How well do first-principles methods describe schafarzikite-type MgSb2O4?

### Density
| source | value | notes |
|---|---|---|
| experiment | 5.09 g/cm³ | - |
| r2SCAN+rVV10 | 5.22 g/cm³ | calculated |
| DFT (r2SCAN) | 5.11 g/cm³ | calculated |
| hybrid DFT (HSE06) | 5.08 g/cm³ | calculated |